First-principles data

Ti(NMe2)4 adsorbed on bare GaAs(110), coverage 0.74 per nm², intact by r2SCAN+rVV10 => distortion energy of the surface on adsorption 0.77 eV, deformation energy of the adsorbate 1.58 eV, ΔE_int of the deformed adsorbate and slab -3.93 eV, change in nonlocal dispersion energy on adsorption -0.87 eV
Si(OEt)4 adsorbed on bare GaN(10-10), coverage 0.55 per nm², intact by r2SCAN+rVV10 (remark: partly dissociated, with a bond stretched by over 18%) => distortion energy of the surface on adsorption 0.69 eV, deformation energy of the adsorbate 4.44 eV, ΔE_int of the deformed adsorbate and slab -8.74 eV, change in nonlocal dispersion energy on adsorption -0.94 eV
Ru(EtCp)2 adsorbed on bare TiN(111), ending in Ti, coverage 0.68 per nm², intact by r2SCAN+rVV10 (remark: the program warned about an electronic state; partly dissociated, with a bond stretched by over 18%; may include a change of the slab's magnetic state; the slab's magnetism is unchecked; the slab's magnetism is probably much exaggerated; at best metastable, as a reacted form is lower in r2SCAN+rVV10) => distortion energy of the surface on adsorption 0.55 eV, deformation energy of the adsorbate 12.27 eV, ΔE_int of the deformed adsorbate and slab -18.58 eV, change in nonlocal dispersion energy on adsorption -1.37 eV
CO₂ adsorbed on hydroxylated wurtzite ZnO(0001) with 5.6 bridging OH per nm², coverage 0.92 per nm², intact by r2SCAN+rVV10 (remark: the slab has an unscreened polarization field; a bond of the surface opens) => distortion energy of the surface on adsorption 3.01 eV, deformation energy of the adsorbate 3.31 eV, ΔE_int of the deformed adsorbate and slab -7.93 eV, change in nonlocal dispersion energy on adsorption -0.19 eV, change in vibrational zero-point energy (ZPE) due to adsorption 0.07 eV, highest harmonic ν̃ of the adsorbate 1457 1/cm
CoCp(CO)2 adsorbed on a free monolayer of WS2, coverage 0.72 per nm², intact by r2SCAN+rVV10 => distortion energy of the surface on adsorption 0.00 eV, deformation energy of the adsorbate 0.00 eV, ΔE_int of the deformed adsorbate and slab -0.53 eV, change in nonlocal dispersion energy on adsorption -0.40 eV
InMe3 adsorbed on bare monoclinic ZrO2(001), coverage 0.93 per nm², intact by r2SCAN+rVV10 (remark: the surface is metastable, as it has a lower form) => distortion energy of the surface on adsorption 0.59 eV, deformation energy of the adsorbate 0.97 eV, ΔE_int of the deformed adsorbate and slab -3.11 eV, change in nonlocal dispersion energy on adsorption -0.48 eV
EtOH adsorbed on chlorinated α-Al2O3(0001), with 5.1 terminal Cl and 5.1 bridging OH per nm², coverage 0.73 per nm², intact by r2SCAN+rVV10 => distortion energy of the surface on adsorption 0.94 eV, deformation energy of the adsorbate 0.13 eV, ΔE_int of the deformed adsorbate and slab -2.20 eV, change in nonlocal dispersion energy on adsorption -0.32 eV
RuCp2 adsorbed on bare Si0.5Ge0.5(100), with buckled dimers (p(2×2)), coverage 0.82 per nm², intact by r2SCAN+rVV10 (remark: partly dissociated, with a bond stretched by over 18%; one random arrangement of the alloy) => distortion energy of the surface on adsorption 2.29 eV, deformation energy of the adsorbate 5.80 eV, ΔE_int of the deformed adsorbate and slab -10.02 eV, change in nonlocal dispersion energy on adsorption -0.68 eV
CF4 adsorbed on bare In0.5Ga0.5As(110), coverage 0.69 per nm², intact by r2SCAN+rVV10 (remark: the alloy is an ordered stand-in) => distortion energy of the surface on adsorption 0.00 eV, deformation energy of the adsorbate 0.01 eV, ΔE_int of the deformed adsorbate and slab -0.25 eV, change in nonlocal dispersion energy on adsorption -0.16 eV, change in vibrational zero-point energy (ZPE) due to adsorption 0.01 eV, highest harmonic ν̃ of the adsorbate 1255 1/cm
W(NtBu)2(NMe2)2 adsorbed on fluorinated rutile TiO2(110), with 5.2 terminal F and 5.2 bridging F per nm², coverage 0.65 per nm², intact by r2SCAN+rVV10 (remark: the gap nearly closes, so it's sensitive to the cell and method; the surface is metastable, as it has a lower form) => distortion energy of the surface on adsorption 1.95 eV, deformation energy of the adsorbate 2.30 eV, ΔE_int of the deformed adsorbate and slab -5.72 eV, change in nonlocal dispersion energy on adsorption -0.91 eV
Ta(NMe2)5 adsorbed on fluorinated bixbyite In2O3(111), with 3.4 bridging F per nm², coverage 0.56 per nm², intact by r2SCAN+rVV10 (remark: a bond of the surface opens) => distortion energy of the surface on adsorption 1.41 eV, deformation energy of the adsorbate 2.70 eV, ΔE_int of the deformed adsorbate and slab -6.21 eV, change in nonlocal dispersion energy on adsorption -1.10 eV
N2O adsorbed on bare monoclinic HfO2(001), coverage 0.95 per nm², intact by r2SCAN+rVV10 (remark: the surface is metastable, as it has a lower form) => distortion energy of the surface on adsorption 1.68 eV, deformation energy of the adsorbate 3.77 eV, ΔE_int of the deformed adsorbate and slab -6.21 eV, change in nonlocal dispersion energy on adsorption -0.28 eV, change in vibrational zero-point energy (ZPE) due to adsorption 0.05 eV, highest harmonic ν̃ of the adsorbate 1493 1/cm
EtSH adsorbed on Si(100)-(2×1), with one Br on each dimer atom, coverage 0.85 per nm², intact by r2SCAN+rVV10 => distortion energy of the surface on adsorption 0.00 eV, deformation energy of the adsorbate 0.00 eV, ΔE_int of the deformed adsorbate and slab -0.31 eV, change in nonlocal dispersion energy on adsorption -0.18 eV
RuCp2 adsorbed on bare diamond(100), with symmetric dimers (2×1), coverage 0.99 per nm², intact by r2SCAN+rVV10 (remark: partly dissociated, with a bond stretched by over 18%; at best metastable, as a reacted form is lower in r2SCAN+rVV10) => distortion energy of the surface on adsorption 3.83 eV, deformation energy of the adsorbate 10.73 eV, ΔE_int of the deformed adsorbate and slab -18.96 eV, change in nonlocal dispersion energy on adsorption -1.04 eV
O₃ on bare (112̄0)-oriented 4H-SiC, coverage 0.93 per nm², intact by r2SCAN+rVV10 (remark: at best metastable, as a reacted form is lower in r2SCAN+rVV10) => distortion energy of the surface on adsorption 0.97 eV, deformation energy of the adsorbate 1.37 eV, ΔE_int of the deformed adsorbate and slab -6.85 eV, change in nonlocal dispersion energy on adsorption -0.21 eV, change in vibrational zero-point energy (ZPE) due to adsorption 0.07 eV, highest harmonic ν̃ of the adsorbate 972 1/cm